At the PBEsol on rescaled r2SCAN geometries level, a Cl interstitial in Ta2C (ditantalum carbide) (P-3m1, trigonal) (other low-energy position, Cl in place of a host C pushed off-site, Cl neighbors Ta ×6 and C ×1, Cl offset 0.22 Å from the nearest regular C lattice site) (remark: not checked against measurements; the lowest interstitial has a host atom off its site, which may take a high barrier to reach) shows a ΔE vs. r2SCAN ground-state site (Cl coordinated by 6 Ta, off-site host C), excl. ZPE of 0.26 eV.
According to ωB97X-D3(BJ), the pre-reaction minimum on the gas-phase Nb(N(CH3)2)5 + H → Nb(CH3NCH2)(N(CH3)2)4 + H2 abstraction pathway (S = 1/2) has a C-H internuclear distance for the bond broken in going from reactants to products of 1.10 Å, a MBO(C–H) for the bond broken during the reaction of 0.95, an interatomic distance for the H-H bond made in the reaction of 2.16 Å and a bond order (Mayer) of the H-H bond created by the reaction of 0.00.
At the DD-PBE0 on HSE06 geometries level, C replacing O next to F replacing O in alpha-aluminium oxide (R-3c, rhombohedral) (charge +1, spin 1, about C1 symmetry, nucleus: F with 2 Al at 1.87 to 1.97 Å, part of the defect, 2.74 Å from the atom with the most spin) (remark: the ground state is unsure) shows an isotropic ¹⁹F hyperfine coupling constant of 1.37 MHz, an anisotropic hf coupling A_aniso of ¹⁹F (A∥ = A_iso + 2A_aniso) of 5.33 MHz and a Voronoi spin population of the atom of 0.002 electrons.
At the r2SCAN+rVV10 level, a surface Ta atom (bonded to H and 10 Ta, and to C and Ga of the adsorbate; 0.3 Å above the adsorbate-free surface's top heavy atom) beside the adsorbed product of the step GaMe3 → GaMe2* + Me* on adsorbate-free Ta (110) facet (surface coverage 0.81 nm⁻²) (remark: the product may have lower forms) shows a Ta–H bond length of 2.16 Å, a smallest bond length d(Ta–Ta) of 2.81 Å, a maximum Ta–Ta bond length of 3.45 Å, a r(Ta_surf–C_ads) of 2.42 Å and a r(Ta_surf–Ga_ads) of 2.65 Å.
At the r2SCAN on HSE06 geometries level, Cu replacing Ge in rutile germanium oxide (charge 0, spin 3/2, about Cs symmetry, nucleus: O with 2 Ge at 1.97 to 2.02 Å and 1 Cu at 1.98 Å, 1.98 Å from the atom with the most spin) shows an eQV_zz/h at the ¹⁷O nucleus of -1.69 MHz and a Voronoi spin population of the atom of 0.602 electrons.
At the r²SCAN level, a Ga atom (with a share of the trapped electrons; neighbours O at 1.86, 1.88 and 2.03 Å; nearest metal Ga at 2.55 Å; 1.73 Å from the defect) at an O vacancy holding one H (charge -1; as H on metal; the missing O was bonded to 3 Ga; nearest metals Ga at 1.6 Å, Ga at 1.7 Å, Ga at 2.2 Å, Zn at 3.3 Å and Ga at 3.5 Å) in amorphous Ga-Zn-O with Ga:Zn = 2:1 (remark: a learned potential made the glass; metals trap two of the electrons) shows a Δns in the atomic sphere relative to the same atom without the defect of 0.09.
According to DD-r2SCAN, As replacing Si next to Zr replacing Si in α-quartz silicon dioxide (P3221, trigonal) (total magnetization (μB): 1 for q = 0, 0 for q = -1) (remark: one charge is never the lowest (negative U); such values missed their lab check) has a full width at half maximum of the emission band at 0 K for electron capture at charge 0 of 0.67 eV and a PL band width W(0 K) for hole capture by the -1 state of 0.60 eV.
At the RPBE//r2SCAN+rVV10 level, the reaction GeH3CH3(g) → GeH2CH3* + H* (dissociative adsorption; GeH2CH3 goes to the Si rest atom and H to the Si adatom) at an adatom and the nearest rest atom (bare Si and bare Si) on clean Si(111)-2×2 adatom surface (surface supercell of 1.54 nm²) (remark: r2SCAN+rVV10 missed its lab check on barriers) shows a barrier height referenced to the adsorbed state of 0.79 eV, an apparent barrier referenced to separated reactants of 0.92 eV, a reverse barrier of 2.33 eV and an overall barrier height, largest energy difference between any state and a later, higher one of 0.92 eV.
According to r²SCAN, a Ga atom (bonded to 6 O; 3.50 Å from the defect) at an O vacancy holding one H (charge +1; as H on metal; the missing O was bonded to 3 Ga; nearest metals Ga at 1.7 Å, Ga at 2.3 Å, Ga at 2.5 Å, Ga at 2.9 Å and Ga at 3.3 Å) in amorphous Ga-Zn-O with Ga:Zn = 5:1 (remark: such values missed their lab check; a learned potential made the glass) has a nuclear quadrupole coupling constant C_Q of ⁷¹Ga of 19.3 MHz and an asymmetry parameter of the nuclear quadrupole interaction of 0.89.
According to r2SCAN with HSE06 band edges, K on B's site in BN (F-43m) (in the growth that favours it most, with chemical potentials relative to the elements of 0 eV for K and -1.6 eV for B) (remark: not converged with the cell's size; not checked against measurements) has a defect formation energy of the +2 charge state for EF at the valence band edge of 12.67 eV, a defect formation energy of the +1 charge state for EF at the valence band edge of 13.72 eV, a defect formation energy of the 0 charge state for EF at the valence band edge of 15.63 eV and a defect formation energy of the -2 charge state for EF at the valence band edge of 21.37 eV.
According to PBEsol on HSE06 geometries, F replacing O next to Y replacing Hf in monoclinic hafnium dioxide (charge +1, spin 1/2, on the O site with 3 Hf at a mean 2.08 Å, about C1 symmetry, nucleus: O with 3 Hf at 2.04 to 2.16 Å, 2.83 Å from the atom with the most spin) (remark: the sign means little, as η is near 1) has an eQV_zz/h at the ¹⁷O nucleus of -0.98 MHz.
At the transition-state theory with Eckart tunneling on PW6B95-D3(BJ)//ωB97X-D3(BJ) level, the vapor-phase oxidative addition (OA) step CoH(PF3)3 + NH3 → CoH2(NH2)(PF3)3 (remark: the same calculation in ωB97M-V missed its lab check on rates; a lower saddle may exist; needs a change of spin, so may be far slower; may be far slower at low pressure; the pair may be trapped as a complex; a path in another spin may be far faster) shows a log10 of the rate constant in cm³ molecule⁻¹ s⁻¹ (100 °C, quintet path, high-pressure limit) of -57.3, a log10 of the rate constant in cm³ molecule⁻¹ s⁻¹ (200 °C, quintet path, high-pressure limit) of -47.7, a log10 of the rate constant in cm³ molecule⁻¹ s⁻¹ (300 °C, quintet path, high-pressure limit) of -41.4 and a log10 of the rate constant in cm³ molecule⁻¹ s⁻¹ (400 °C, quintet path, high-pressure limit) of -37.0.
According to r²SCAN, the 10 O atoms (those within 4 Å of the defect) at an O vacancy holding one H (charge +1; as H on metal; the missing O was bonded to 2 In and 1 Ga; nearest metals Ga at 1.7 Å, In at 2.2 Å, In at 2.3 Å, Ga at 3.0 Å and Zn at 3.1 Å) in low-density a-InGaZnO4 model with ρ = 4.75 g·cm⁻³ (remark: not checked against measurements; a learned potential made the glass; without the cell's charged background, about 0.2 eV higher per unit of positive charge) has an average initial-state O 1s BE shift vs. the same atoms in the defect-free cell of 0.03 eV.
According to r²SCAN, Ga replacing N in Ta5N6 (P63/mcm, hexagonal) (remark: not checked against measurements; the ideal crystal is unstable in this method) has a solution energy of Ga relative to bulk Ga and N2 of 4.55 eV.
According to ωB97M-V with measured sublimation enthalpies, the reaction 1/2 Al(CH3CH(CH2)CH3)3(g) + IrCl(CO)3(g) → Ir(s) + 1/2 Al(CH3CH(CH2)CH3)Cl2(g) + CH3C(CH2)CH3(g) + 3 CO(g) + 1/2 H2(g) (remark: this method missed its lab check) has a ΔrH(298 K) of 0.59 eV.
At the rev-vdW-DF2 with HSE06 band edges level, Ni replacing Ba in rhombohedral barium titanium oxide (R3m, rhombohedral) (each chemical potential set to the energy per atom of the pure element) (remark: not checked against measurements) shows a midgap formation energy of 7.15 eV and a thermodynamically stable charge state at EF = E_VBM + Eg/2 of 1 e.